First-principles data

Ru(0001)-(2×2)-O (0.25 ML, hcp sites), reaction Ru(EtCp)2 → C14H17Ru* + H* (by C-H scission, on the surface's metal atoms; Ru(EtCp)2 = bis(ethylcyclopentadienyl)ruthenium), 1.01 nm² cell, gas at 10 Pa / transition-state theory on r2SCAN+rVV10 (remark: this method missed its lab check on sticking probabilities; crowded by its periodic images) / activation energy of the reaction from the adsorbed state, from the local Arrhenius slope at 250 °C: 0.27 eV / log₁₀ of the Arrhenius prefactor for the surface reaction starting from the adsorbed state, in s⁻¹, at 250 °C: 13.7 / log10 k_fwd (k_fwd in s⁻¹, adsorbed reactant) at 250 °C: 11.1
OH-terminated amorphous SiO₂ (4.1 OH nm⁻²), reaction O-H* + LaCp3 → O-La(C5H5)2* + CpH (LaCp3 = tris(cyclopentadienyl)lanthanum), 1.45 nm² cell, gas at 10 Pa / transition-state theory on rev-vdW-DF2//r2SCAN+rVV10 (remark: this method missed its lab check on sticking probabilities; one patch of a glass that a learned potential made; the slab has a lower form) / activation energy of the reaction from the adsorbed state, from the local Arrhenius slope at 250 °C: 0.56 eV / log10 k_fwd (k_fwd in s⁻¹, adsorbed reactant) at 250 °C: 7.1 / log10 of the reverse rate constant in s⁻¹ at 250 °C: 6.0 / lg of the reactive collision probability at the surface at 250 °C: 0.0
clean tungsten (110) surface, reaction Hf(NMe2)4 → C8H23HfN4* + H* (by C-H scission; Hf(NMe2)4 = tetrakis(dimethylamido)hafnium) at a full inhibitor layer of methoxytrimethylsilane (bound by SiMe3(OMe) → SiC4H11O* + ½ H2; 2.7 per nm²), less one molecule per cell,, 1.48 nm² cell, gas at 10 Pa / transition-state theory on rev-vdW-DF2//r2SCAN+rVV10 (remark: not checked against measurements; its electronic state is in doubt; with estimated vibrations) / activation energy of the reaction from the adsorbed state, from the local Arrhenius slope at 250 °C: 0.55 eV / log10 k_fwd (k_fwd in s⁻¹, adsorbed reactant) at 250 °C: 3.3
amorphous Si₃N₄, surface groups: 4.3 NH₂/nm² + 4.3 NH/nm², reaction N-H* + HfCp(NMe2)3 → N-Hf(C5H5)(NMe2)2* + HNMe2 (HfCp(NMe2)3 = (cyclopentadienyl)tris(dimethylamido)hafnium) at a full inhibitor layer of acetic acid (bound by AcOH + NH2* → C2H3O2* + NH3; 4.3 per nm²), 1.16 nm² cell, gas at 10 Pa / transition-state theory on optB88-vdW//r2SCAN+rVV10 (remark: not checked against measurements; from a constrained structure, not a true saddle; its edge-sharing tetrahedra may be unusually reactive; one patch of a glass that a learned potential made; the slab has a lower form; with estimated vibrations) / activation energy of the reaction from the adsorbed state, from the local Arrhenius slope at 250 °C: 2.04 eV / log10 k_fwd (k_fwd in s⁻¹, adsorbed reactant) at 250 °C: -8.7 / lg of the reactive collision probability at the surface at 250 °C: -20.1